{"compound": "AgO4I", "space_group": "I-42m", "system": "(100) facet, t_film = 10.4 Å", "method": "r²SCAN", "E_vac − E_VBM [eV]": 6.93}